Computed values

1. CdTl3Bi (space group I4mm): r2SCAN+rVV10 net spin moment 0.00 μB per atom